According to r2SCAN+rVV10 on r2SCAN geometries, cleavage fracture along a (100) sheet of N_i defects in Cu (copper) (space group Fm3̄m, No. 225) (N coverage 3.92 atoms nm⁻² or 1 per 4 primitive 1×1 cells, no net cell charge, cleavage through a 1.79 Å interlayer gap) (remark: not checked against measurements) has a relaxed ΔW_sep per N atom (bulk-to-surface E_seg, negative if embrittling) of -1.69 eV, a relative shift of the relaxed separation work from the pure-crystal value of -26.0 % and an ideal work of separation to form two relaxed surfaces of 3.01 J/m2.